{"compound": "BiSbTe3", "system": "sheet", "method": "PBEsol", "ionization energy [eV]": 5.10}
{"compound": "ordered W₀.₅Mo₀.₅O₃", "space_group": "Pmm2, #25", "method": "PBEsol", "maximum first-shell bond length around tungsten [Å]": 1.900}